Simulation summary

* Hf5Zr20(CN)C24 [I4], no spin: r2SCAN formation enthalpy -1.0 eV atom⁻¹
* K2Ag4S3 [C2/m]: r²SCAN+rVV10 formation enthalpy -0.6 eV atom⁻¹
* PrNi5B2 [P4/mmm]: r2SCAN formation enthalpy -0.1 eV atom⁻¹
* ThNi3Si2 [Imma]: r2SCAN formation enthalpy -0.6 eV atom⁻¹
* NaCrW2O8 [P2/c]: r²SCAN+U formation enthalpy -2.3 eV atom⁻¹
* NaInSi2O6 pyroxene: HSE06 formation enthalpy -2.5 eV atom⁻¹
* BaPt2S3 [P41212]: r2SCAN formation enthalpy -1.2 eV atom⁻¹
* GaTaO4 [Pnc2]: r2SCAN formation enthalpy -2.7 eV atom⁻¹
* Pt2Ga3 [P-3m1]: PBEsol formation enthalpy -0.6 eV atom⁻¹
* Dy4Se7 [Pban]: r2SCAN formation enthalpy -1.9 eV atom⁻¹
* CuZr24W7N48 [Cm]: r2SCAN formation enthalpy -1.3 eV atom⁻¹
* ScTa3O9 [C2/c]: r²SCAN+rVV10 formation enthalpy -3.1 eV atom⁻¹